{"formula": "La4ZnTe3", "sg": "Pm-3m", "xc": "r2SCAN+rVV10", "ΔEf [eV/atom]": -1.43}
{"formula": "Fe3ScSi2", "sg": "P6/mmm, #191", "xc": "r2SCAN meta-GGA", "ΔEf [eV/atom]": -0.47}
{"formula": "HfCaN2", "sg": "R-3m, #166", "xc": "HSE06 hybrid DFT", "ΔEf [eV/atom]": -1.64}
{"formula": "Cu3Ni2La3C", "sg": "Cmcm, #63", "case": "non-spin-polarized", "xc": "r2SCAN meta-GGA", "ΔEf [eV/atom]": -0.10}
{"formula": "Cu4Dy4K2Se9", "sg": "C2/m, #12", "xc": "r2SCAN meta-GGA", "ΔEf [eV/atom]": -1.51}
{"formula": "Ti7HfO16", "sg": "P1, #1", "xc": "r2SCANh", "ΔEf [eV/atom]": -3.41}
{"formula": "MgCu2SiTeSe3", "sg": "Cm, #8", "xc": "r2SCAN meta-GGA", "ΔEf [eV/atom]": -0.56}
{"formula": "Bi3FeNb12O36", "sg": "P1", "xc": "r2SCAN meta-GGA", "ΔEf [eV/atom]": -2.60}